[r²SCAN+rVV10] amorphous Si3N4 with 4.3 NH2 and 4.3 NH per nm², etch step (*N)2SiF2 + HF(g) + HF(g) → (*N)SiF3 + *NH + HF(g) (HF breaking the Si-N back bond, with a second HF as the proton's relay; once the site has reacted with 1 HF; the site also has a dative bond to *NH), at the Si that starts bonded to F at 1.64, F at 1.68, N at 1.86, N at 1.96 and N at 1.96 Å, whose 1.86 Å bond breaks, 1.16 nm² cell (remark: one patch of a glass that a learned potential made; one site of one small amorphous model; other bonds change too; the saddle covers only a later part of the step; the surface is metastable, as it has a lower form; so low a frequency is only rough): lower limit for the imaginary reaction-coordinate frequency of the activated complex = 68 1/cm
[r²SCAN+rVV10] Si0.5Ge0.5(100)-(2×1), with one H on each dimer atom, etch step (*Ge)(*Si)(*SiH)GeH + H2O(g) → (*Ge)(*Si)GeH(OH) + *SiH2 (H2O breaking the Ge-Si dimer bond), at the Ge that starts bonded to H at 1.54, Si at 2.40, Si at 2.46 and Ge at 2.44 Å, whose 2.46 Å bond breaks, 1.22 nm² cell (remark: one random arrangement of the alloy; so low a frequency is only rough): lower limit for the imaginary reaction-coordinate frequency of the activated complex = 183 1/cm